We ran r2SCAN on a neutral O interstitial in NiAs-type MgTe (P63/mmc) (48-atom cell) and found that its greatest distance moved by any host atom is 0.850 angstrom.